Computed values

Co7Mn (Im-3m)
functional: r²SCAN
net magnetic moment μ: 2.12 μ_B/atom

Cs2H6Pd (Fm-3m)
functional: the RPA on a reaction (on r2SCAN's orbitals)
average H2 desorption energy for complete release (RPA): 0.67 eV per molecule

Al3FeNb2 (P6_3/mmc)
functional: r2SCAN+DMFT at 600 K with a fixed double counting, paramagnetic
PM-state E_gap (DMFT): 0.0 eV

NaO8RhS2 (C2/m)
functional: HSE
calculated E_gap: 3.50 eV

Cd2CuInS4 (I-42m)
functional: r²SCAN
mean atomic volume: 23.2 Å3/atom

Ga2Sm (P6/mmm), (0001) surface
functional: r²SCAN
surface energy: 1.59 J/m^2

CoZr5 (Cmcm)
functional: r²SCAN
net magnetic moment μ: 0.00 μ_B/atom

HgCdSeS (R3m), (02-21) surface
functional: r2SCAN+rVV10
surface energy: 0.50 J/m^2

BaNiZn2 (Cmcm), (041) surface, nonmagnetic calculation
functional: r²SCAN
surface energy: 0.76 J/m^2

Bi3Pt2 (P6_3/mmc)
functional: r²SCAN
bulk modulus: 103 GPa

MnNi6Al (Fm-3m), (110) surface
functional: r²SCAN
work function φ: 4.36 eV

O6SnTi2 (C2/m)
functional: r²SCAN
net magnetic moment μ: 0.00 μ_B/atom

NiOZr3 (Cmcm), (010) surface, nonmagnetic calculation
functional: GGA-PBEsol
surface energy: 1.65 J/m^2

CoNi5S8 (F-43m)
functional: r²SCAN
bulk modulus: 93 GPa

Bi2Pb4Te7 (R-3m)
functional: r²SCAN
mass density: 7.69 g/cm^3
decomposition energy ΔE_d (compound minus competing phases): 5 meV atom⁻¹
E_coh: 2.85 eV per atom

Na2CrF4 (P21/c)
functional: r2SCAN+U
remark: the magnetic order is undecided
maximum local magnetic moment: 3.09 Bohr magnetons
magnetisation μ_0M: 0.53 T
E(lowest non-FM order) − E(FM): 1 meV per magnetic atom

potassium metaarsenite (KAsO2) (Cc), (110) surface
functional: r²SCAN
remark: may be polar
surface energy: 0.32 J/m^2

Tutton's salt Cs2Mg(SO4)2·6H2O
functional: r2SCAN+U+rVV10
bulk modulus: 29 GPa

Al2Nb3 (P4/mbm), element: Al, hole: whole
functional: r2SCAN, with a whole hole
position of the first maximum in the first derivative of the full-core-hole Al K-edge XAS spectrum: 1557.8 eV
position of the lowest-energy peak in the aluminum K-edge X-ray absorption spectrum calculated with a full 1s core hole: 1565.7 eV
absorption cross-section at the first Al K-edge peak with a full core hole: 0.171 Mb
Al K-edge XANES main peak position with a full core hole: 1565.7 eV

AlIn2P3 (Imm2)
functional: HSE
calculated E_gap: 2.12 eV

TiFeNi6 (P4/mmm)
functional: r2SCAN with spin-orbit coupling in second variation
r2SCAN m_orb at the site with the largest local moment: 0.043 Bohr magnetons

F6HfMn (Fm-3m)
functional: r²SCAN
remark: the magnetic order is undecided
net magnetic moment μ: 0.62 μ_B/atom

AsSe2Te (P1)
functional: optB86b-vdW
calculated E_gap: 0.52 eV

Cr2Ge5Ti4 (Ibam), u: 5.9, double counting: fixed, bands: pbesol, kelvin: 600
functional: PBEsol+DMFT at 600 K with U = 5.9 eV and a fixed double counting
share of the density of states projected onto magnetic ions at the poorer gap edge in dynamical mean-field theory (0 if there is no gap or a wide band sets it): 0.00 %

InRu3V2 (P4/mmm)
functional: GGA-PBEsol
E_form: -0.22 eV per atom

Co3Fe2Ga (P-3m1), (11-20) surface
functional: r²SCAN
surface energy: 2.43 J/m^2

CdPb3Zr5 (P6_3/mcm), (11-20) surface
functional: r²SCAN
work function φ: 3.94 eV

Fe3MnTi2 (P6_3/mmc), (21-30) surface
functional: r²SCAN
work function φ: 3.84 eV

Al2LiPt (Fm-3m), (110) surface
functional: GGA-PBEsol
surface energy: 1.35 J/m^2

O6Si2V (C2/c)
functional: r2SCAN+DMFT at 600 K
share of the density of states projected onto magnetic ions at the poorer gap edge in dynamical mean-field theory (0 if there is no gap or a wide band sets it): 82 %

O9Sb2Si3 (P6_3/m)
functional: the RPA on formation and cohesion (on r2SCAN's orbitals)
RPA atomization energy per atom: 5.40 eV per atom
compound formation energy from RPA total energies: -2.47 eV per atom

distrontium rhodate (Sr2RhO4) (I4/mmm), (001) surface
functional: r²SCAN
surface energy: 0.76 J/m^2